* Sc2AuAg (space group Pmma): PET-OMAD-S (machine-learned potential) wavenumber of the lowest-lying optical phonon at the Brillouin zone centre (negative if imaginary) 35.20 cm⁻¹
* Cs₃RbNa₂BiAs (space group P3m1): DFT-r2SCAN a-axis length 5.680 Å, unit-cell parameter c 12.36 Å, density 3.915 g/cm^3, mean nearest-neighbor separation 3.553 Å